{"compound": "CsCl-type RuAl Σ3 (111)[1-10] symmetric tilt boundary with Mn replacing Al", "system": "solute coverage 1.62 atoms/nm²", "method": "r²SCAN", "remark": "not checked against measurements; the solute's site lies off the boundary plane", "E_seg (best site, relative to the matching site in bulk RuAl, negative if bound) [eV]": 0.01}